Computed values

CCSD(T)//ωB97X-D3(BJ) predicts that the gas-phase addition of Si2H6 to MoO2Cl2 to form MoO(SiH3O)(SiH3)Cl2 (remark: not checked against measurements) has a reaction enthalpy at 298 K of -49.8 kJ/mol. ωB97M(2)//PBE0-D3(BJ) predicts that the gas-phase reaction Al(CH3O)I2 → Al(CH3O)I + I (remark: not checked against measurements) has a reaction enthalpy at 298 K of 334.4 kJ/mol. PBE0-D3(BJ) predicts that the gas-phase reaction AsH2(OMe) → AsH3 + HCHO (remark: not checked against measurements) has a reaction enthalpy at 298 K of 70.7 kJ/mol and a reaction entropy at 298 K and 1 bar of 145 J/(mol K). PBE0-D3(BJ) predicts that the gas-phase reaction GaMe2(NEtMe) → GaMe2(NHMe) + C2H4 (remark: not checked against measurements) has a reaction enthalpy at 298 K of 91.0 kJ/mol and a reaction entropy at 298 K and 1 bar of 163 J/(mol K). r2SCAN-D4//ωB97X-D3(BJ) gives the homogeneous gas-phase protolytic reaction between Zn(C2H5)2 and HCl producing Zn(C2H5)Cl and C2H6 a reaction enthalpy at 298 K of -173.6 kJ/mol. ωB97M-V//PBE0-D3(BJ) gives the gas-phase reaction WF4 + SiH4 → WHF3 + SiH3F (remark: not checked against measurements) a reaction enthalpy at 298 K of -2.0 kJ/mol, a Gibbs energy of reaction at 298 K and 1 bar of -14 kJ/mol, a Gibbs energy of reaction at 500 K and 1 bar of -23 kJ/mol and a Gibbs energy of reaction at 700 K and 1 bar of -31 kJ/mol. PBE0-D3(BJ) predicts that the gas-phase reaction TiCp2Et2 → TiCp2HEt + C2H4 (remark: not checked against measurements) has a reaction enthalpy at 298 K of 103.8 kJ/mol and a reaction entropy at 298 K and 1 bar of 173 J/(mol K). PBE0-D3(BJ) gives the gas-phase reaction Ti(OMe)3(OiPr) → Ti(OH)(OMe)3 + propene (remark: not checked against measurements) a reaction enthalpy at 298 K of 80.2 kJ/mol and a reaction entropy at 298 K and 1 bar of 182 J/(mol K). CCSD(T)//PBE0-D3(BJ) predicts that the gas-phase reaction P(OMe)3 + NH3 → P(NH2)(OMe)2 + MeOH (remark: not checked against measurements) has a reaction enthalpy at 298 K of 38.6 kJ/mol. r2SCAN-D4//PBE0-D3(BJ) predicts that the gas-phase reaction TiH4 + NH3 → TiH3(NH2) + H2 (remark: not checked against measurements) has a reaction enthalpy at 298 K of -142.6 kJ/mol. ωB97M-V//PBE0-D3(BJ) gives the gas-phase reaction Al(C2H5)2I → Al(C2H5)I + C2H5 (remark: not checked against measurements) a reaction enthalpy at 298 K of 324.0 kJ/mol. PW6B95-D3(BJ)//ωB97X-D3(BJ) gives the gas-phase reaction Si(CH3)3(NHSi(CH3)3) + Si(OH)2(OSiH3)2 → Si(CH3)3(OSi(OH)(OSiH3)2) + Si(CH3)3(NH2) (second reactant: a molecular model of a geminal silanol; surface modeled: silica) (remark: not checked against measurements) a reaction enthalpy at 298 K of -60.2 kJ/mol. RPBE//PBE0-D3(BJ) predicts that the gas-phase reaction WOF → WF + O (remark: not checked against measurements) has a reaction enthalpy at 298 K of 754.5 kJ/mol. r2SCAN-D4//PBE0-D3(BJ) predicts that the gas-phase reaction Cu(dmap)2 → Cu(CH3N(CH3)CH2CHO)(dmap) + CH3 (dmap: 1-dimethylamino-2-propoxide) (remark: not checked against measurements; a species has a lower, rearranged form) has a reaction enthalpy at 298 K of 284.4 kJ/mol. r2SCAN+rVV10//PBE0-D3(BJ) predicts that the gas-phase reaction Ru(cod)(CO)3 → Ru(CO)3 + cod (cod: 1,5-cyclooctadiene) (remark: not checked against measurements) has a reaction enthalpy at 298 K of 256.9 kJ/mol. rev-vdW-DF2//PBE0-D3(BJ) predicts that the gas-phase reaction Al(N(CH3)2)Br2 → AlHBr2 + CH3NCH2 (remark: not checked against measurements) has a reaction enthalpy at 298 K of 171.7 kJ/mol. PBE0-D3(BJ)//ωB97X-D3(BJ) gives the gas-phase reaction Ru(dmbd)(CO)2 + SiH3NHSiH3 → RuH(N(SiH3)2)(dmbd)(CO)2 (second reactant: a molecular model of an imide bridge; surface modeled: silicon nitride; dmbd: 2,3-dimethylbutadiene) (remark: not checked against measurements; the new group bends back onto the metal, which a surface may not allow) a reaction enthalpy at 298 K of -3.3 kJ/mol. ωB97M(2)//PBE0-D3(BJ) gives the gas-phase reaction Mo(C6H6)(CO)3 → Mo(C6H6)(CO)2 + CO (remark: the same calculation in ωB97M-V missed its lab check) a reaction enthalpy at 298 K of 215.8 kJ/mol. CCSD(T)//ωB97X-D3(BJ) predicts that the gas-phase protolysis CoCp(CO)2 + HCOOH → Co(HCOO)(CO)2 + CpH (remark: the same calculation in ωB97M-V missed its lab check on transition metals' reaction enthalpies) has a reaction enthalpy at 298 K of 130.1 kJ/mol. ωB97M(2)//PBE0-D3(BJ) gives the gas-phase reaction Si(NMe2)4 + NH3 → Si(NH2)(NMe2)3 + HNMe2 (remark: not checked against measurements) a reaction enthalpy at 298 K of 8.4 kJ/mol. r2SCAN-D4//PBE0-D3(BJ) predicts that the gas-phase reaction Se(vinyl)2 → SeH(vinyl) + C2H2 (remark: not checked against measurements) has a reaction enthalpy at 298 K of 160.9 kJ/mol. optB88-vdW//PBE0-D3(BJ) predicts that the gas-phase reaction Hdmpd → dmpd + H (Hdmpd: 2,4-dimethyl-1,3-pentadiene, dmpd: 2,4-dimethylpentadienyl) (remark: not checked against measurements) has a reaction enthalpy at 298 K of 334.5 kJ/mol. PBE0-D3(BJ) predicts that the gas-phase reaction Sn(iPr)(NMe2)3 + HF → Sn(iPr)F(NMe2)2 + HNMe2 (remark: not checked against measurements) has a reaction enthalpy at 298 K of -68.5 kJ/mol and a reaction entropy at 298 K and 1 bar of 44 J/(mol K). ωB97M(2)//PBE0-D3(BJ) gives the gas-phase reaction Ga(OMe)3 + NH3 → Ga(NH2)(OMe)2 + MeOH (remark: not checked against measurements) a reaction enthalpy at 298 K of 15.3 kJ/mol.